Computed values

Q: What does r²SCAN give for a neutral lead-site vacancy in O1 Pb3 Zr5 [P63/mcm] (36-atom cell)?
A: The density of states within about 0.4 eV of the Fermi energy is 0.585 states/eV per atom.

Q: What does HSE give for L1₂-ordered Pt3Ag?
A: The density of states within about 0.4 eV of the Fermi energy is 0.627 states/eV per atom.